Co-decorated (11-22)[1-100] symmetric tilt grain boundary in hcp Ru, substituted for Ru, areal solute concentration 1.06 atoms/nm² / r2SCAN / shortest Co-Ru distance: 2.48 Å / Bader charge of the Co solute: 0.20 e / expansion normal to the boundary, relative to the clean one: -0.02 Å